a learned potential, on a structure that the potential relaxed and DFT didn't run on Sr3N10H8 [Pbam, #55] finished: volume of the MLFF-optimized structure without DFT optimization = 12.81 Å³ per atom, MLIP formation energy (MLIP-relaxed structure, no DFT relaxation) = -0.372 eV/atom, ΔE_MLIP vs. competing phases (MLIP-relaxed, not DFT-relaxed) = 122 meV per atom
a learned potential, on a structure that the potential relaxed and DFT didn't run on Pd7Ga2O10 [Imm2, #44] finished: volume of the MLFF-optimized structure without DFT optimization = 11.73 Å³ per atom, MLIP formation energy (MLIP-relaxed structure, no DFT relaxation) = -0.988 eV/atom, ΔE_MLIP vs. competing phases (MLIP-relaxed, not DFT-relaxed) = 45 meV per atom
a learned potential, on a structure that the potential relaxed and DFT didn't run on Ge2B2As4O13 [P1, #1] finished: volume of the MLFF-optimized structure without DFT optimization = 15.94 Å³ per atom, MLIP formation energy (MLIP-relaxed structure, no DFT relaxation) = -1.773 eV/atom, ΔE_MLIP vs. competing phases (MLIP-relaxed, not DFT-relaxed) = 98 meV per atom
a learned potential, on a structure that the potential relaxed and DFT didn't run on Re5Os2Pt [Amm2, #38] finished: volume of the MLFF-optimized structure without DFT optimization = 14.39 Å³ per atom, MLIP formation energy (MLIP-relaxed structure, no DFT relaxation) = -0.124 eV/atom, ΔE_MLIP vs. competing phases (MLIP-relaxed, not DFT-relaxed) = 38 meV per atom
a learned potential, on a structure that the potential relaxed and DFT didn't run on CaYO2 [R-3m, #166] finished: volume of the MLFF-optimized structure without DFT optimization = 17.96 Å³ per atom, MLIP formation energy (MLIP-relaxed structure, no DFT relaxation) = -3.087 eV/atom, ΔE_MLIP vs. competing phases (MLIP-relaxed, not DFT-relaxed) = 232 meV per atom
a learned potential, on a structure that the potential relaxed and DFT didn't run on HgZn2 [P63/mmc] finished: volume of the MLFF-optimized structure without DFT optimization = 17.36 Å³ per atom, MLIP formation energy (MLIP-relaxed structure, no DFT relaxation) = 0.051 eV/atom, ΔE_MLIP vs. competing phases (MLIP-relaxed, not DFT-relaxed) = 51 meV per atom
a learned potential, on a structure that the potential relaxed and DFT didn't run on Ca3PtI3 [P21/m] finished: volume of the MLFF-optimized structure without DFT optimization = 33.30 Å³ per atom, MLIP formation energy (MLIP-relaxed structure, no DFT relaxation) = -1.392 eV/atom, ΔE_MLIP vs. competing phases (MLIP-relaxed, not DFT-relaxed) = 74 meV per atom
a learned potential, on a structure that the potential relaxed and DFT didn't run on Ba6Ga2N6H2ClF [P-1, #2] finished: volume of the MLFF-optimized structure without DFT optimization = 18.98 Å³ per atom, MLIP formation energy (MLIP-relaxed structure, no DFT relaxation) = -1.096 eV/atom, ΔE_MLIP vs. competing phases (MLIP-relaxed, not DFT-relaxed) = 92 meV per atom
a learned potential, on a structure that the potential relaxed and DFT didn't run on Ge4Re3Se3 [Im-3m, #229] finished: volume of the MLFF-optimized structure without DFT optimization = 16.97 Å³ per atom, MLIP formation energy (MLIP-relaxed structure, no DFT relaxation) = -0.072 eV/atom, ΔE_MLIP vs. competing phases (MLIP-relaxed, not DFT-relaxed) = 143 meV per atom
a learned potential, on a structure that the potential relaxed and DFT didn't run on Li6BiTe2 [P-3m1] finished: volume of the MLFF-optimized structure without DFT optimization = 23.01 Å³ per atom, MLIP formation energy (MLIP-relaxed structure, no DFT relaxation) = -0.941 eV/atom, ΔE_MLIP vs. competing phases (MLIP-relaxed, not DFT-relaxed) = 60 meV per atom
a learned potential, on a structure that the potential relaxed and DFT didn't run on Y6AgP3S3 [P4/nmm, #129] finished: volume of the MLFF-optimized structure without DFT optimization = 21.28 Å³ per atom, MLIP formation energy (MLIP-relaxed structure, no DFT relaxation) = -1.884 eV/atom, ΔE_MLIP vs. competing phases (MLIP-relaxed, not DFT-relaxed) = 95 meV per atom
a learned potential, on a structure that the potential relaxed and DFT didn't run on Pb2Nb2O7 [Ima2, #46] finished: volume of the MLFF-optimized structure without DFT optimization = 13.89 Å³ per atom, MLIP formation energy (MLIP-relaxed structure, no DFT relaxation) = -2.262 eV/atom, ΔE_MLIP vs. competing phases (MLIP-relaxed, not DFT-relaxed) = 55 meV per atom
a learned potential, on a structure that the potential relaxed and DFT didn't run on PtSbTe3 [R3m, #160] finished: volume of the MLFF-optimized structure without DFT optimization = 26.47 Å³ per atom, MLIP formation energy (MLIP-relaxed structure, no DFT relaxation) = -0.191 eV/atom, ΔE_MLIP vs. competing phases (MLIP-relaxed, not DFT-relaxed) = 118 meV per atom
a learned potential, on a structure that the potential relaxed and DFT didn't run on KBeP [P63/mmc] finished: volume of the MLFF-optimized structure without DFT optimization = 20.47 Å³ per atom, MLIP formation energy (MLIP-relaxed structure, no DFT relaxation) = -0.547 eV/atom, ΔE_MLIP vs. competing phases (MLIP-relaxed, not DFT-relaxed) = 13 meV per atom
a learned potential, on a structure that the potential relaxed and DFT didn't run on Y4BiO5 [I-4m2, #119] finished: volume of the MLFF-optimized structure without DFT optimization = 17.51 Å³ per atom, MLIP formation energy (MLIP-relaxed structure, no DFT relaxation) = -3.379 eV/atom, ΔE_MLIP vs. competing phases (MLIP-relaxed, not DFT-relaxed) = 123 meV per atom
a learned potential, on a structure that the potential relaxed and DFT didn't run on Sc3ZnH5 [P4/mmm, #123] finished: volume of the MLFF-optimized structure without DFT optimization = 9.98 Å³ per atom, MLIP formation energy (MLIP-relaxed structure, no DFT relaxation) = -0.542 eV/atom, ΔE_MLIP vs. competing phases (MLIP-relaxed, not DFT-relaxed) = 111 meV per atom
a learned potential, on a structure that the potential relaxed and DFT didn't run on K2SeS4 [P-1, #2] finished: volume of the MLFF-optimized structure without DFT optimization = 28.44 Å³ per atom, MLIP formation energy (MLIP-relaxed structure, no DFT relaxation) = -0.683 eV/atom, ΔE_MLIP vs. competing phases (MLIP-relaxed, not DFT-relaxed) = 19 meV per atom
a learned potential, on a structure that the potential relaxed and DFT didn't run on Lu2PdSi3 [Pmmn, #59] finished: volume of the MLFF-optimized structure without DFT optimization = 17.93 Å³ per atom, MLIP formation energy (MLIP-relaxed structure, no DFT relaxation) = -0.778 eV/atom, ΔE_MLIP vs. competing phases (MLIP-relaxed, not DFT-relaxed) = 74 meV per atom
a learned potential, on a structure that the potential relaxed and DFT didn't run on PtAlO2 [R-3m, #166] finished: volume of the MLFF-optimized structure without DFT optimization = 10.19 Å³ per atom, MLIP formation energy (MLIP-relaxed structure, no DFT relaxation) = -2.285 eV/atom, ΔE_MLIP vs. competing phases (MLIP-relaxed, not DFT-relaxed) = 9 meV per atom
a learned potential, on a structure that the potential relaxed and DFT didn't run on Bi2Ti2O7 [I-42d, #122] finished: volume of the MLFF-optimized structure without DFT optimization = 12.66 Å³ per atom, MLIP formation energy (MLIP-relaxed structure, no DFT relaxation) = -2.330 eV/atom, ΔE_MLIP vs. competing phases (MLIP-relaxed, not DFT-relaxed) = 29 meV per atom
a learned potential, on a structure that the potential relaxed and DFT didn't run on NaSrInMoO6 [Pc, #7] finished: volume of the MLFF-optimized structure without DFT optimization = 12.43 Å³ per atom, MLIP formation energy (MLIP-relaxed structure, no DFT relaxation) = -2.304 eV/atom, ΔE_MLIP vs. competing phases (MLIP-relaxed, not DFT-relaxed) = 105 meV per atom
a learned potential, on a structure that the potential relaxed and DFT didn't run on Bi2MgTe4 [Fd-3m, #227] finished: volume of the MLFF-optimized structure without DFT optimization = 35.59 Å³ per atom, MLIP formation energy (MLIP-relaxed structure, no DFT relaxation) = -0.335 eV/atom, ΔE_MLIP vs. competing phases (MLIP-relaxed, not DFT-relaxed) = 103 meV per atom
a learned potential, on a structure that the potential relaxed and DFT didn't run on CoNi3Be5 [I4mm, #107] finished: volume of the MLFF-optimized structure without DFT optimization = 8.61 Å³ per atom, MLIP formation energy (MLIP-relaxed structure, no DFT relaxation) = -0.385 eV/atom, ΔE_MLIP vs. competing phases (MLIP-relaxed, not DFT-relaxed) = 24 meV per atom
a learned potential, on a structure that the potential relaxed and DFT didn't run on Re7Os2Pt [Amm2, #38] finished: volume of the MLFF-optimized structure without DFT optimization = 14.44 Å³ per atom, MLIP formation energy (MLIP-relaxed structure, no DFT relaxation) = -0.106 eV/atom, ΔE_MLIP vs. competing phases (MLIP-relaxed, not DFT-relaxed) = 30 meV per atom